compound, space group, case, theory, remark, result
HfSTe, -, sheet, DFT (r2SCAN), -, ionization potential 5.5 eV
MoSeTe, -, "sheet, 2L, θ = 180°, Te atop Mo", DFT (r2SCAN), doubtful, CBM depth below vacuum 5.0 eV
VAsBr, -, "sheet, bilayer, 180° twist, As above a hollow site", PBE+D3(BJ), -, magnetization M 0.2 Bohr magnetons per atom
CoNi₃Al₈, C2/m, -, DFT (r2SCAN), -, electronic DOS in a window of about ±0.4 eV centered on the Fermi energy 0.462 states/eV per atom